Simulation summary

Formula & Space group & System & Functional & Remark & Surface energy σ [J/m²] \\
\hline
α-CsReO4 & I41/amd & (001) surface, 11.0 Å film & r2SCAN & - & 0.15 \\
CrWN2(11-20) surface & R3m & film thickness 8.5 Å & r²SCAN+rVV10 & not the ground state; doubtful: it includes the strain energy of another functional's geometry & 2.44 \\
Mn2Ga2Ge(10-10) surface & P-3m1 & film thickness 7.1 Å & HSE06 & doubtful: it includes the strain energy of another functional's geometry & 0.82 \\
Mg2CdZnS4(010) surface & Cm & film thickness 6.0 Å & r2SCAN & - & 0.57 \\
TiVO4(010) surface & Imm2 & film thickness 5.6 Å & SOGGA & doubtful: it includes the strain energy of another functional's geometry & 0.66 \\
ordered Zr0.4Ti0.6N(010) surface & Immm & film thickness 4.4 Å & HSE06 & doubtful: it includes the strain energy of another functional's geometry & 1.46 \\
LaAg2Zn2(100) surface & I4/mmm & film thickness 4.3 Å & r²SCAN+SOC & - & 1.00 \\
Ti6MoCu & I4/mmm & (100) surface, 8.6 Å film & EAM (force field) & - & 1.45 \\
InSn & Pmmn & (001) surface, 6.7 Å film & HISS & doubtful: it includes the strain energy of another functional's geometry & 0.22 \\
HfN (hafnium mononitride) & P6_3/mmc & (10-10) surface, film thickness 5.4 Å & r2SCAN & - & 2.12 \\
Mg2Cd3S4Te & R3m & (11-20) surface, 8.3 Å film & mBEEF & doubtful: it includes the strain energy of another functional's geometry & 0.37 \\
Y3AsS2(100) surface & Immm & film thickness 5.9 Å & rev-vdW-DF2 & doubtful: it includes the strain energy of another functional's geometry & 1.36 \\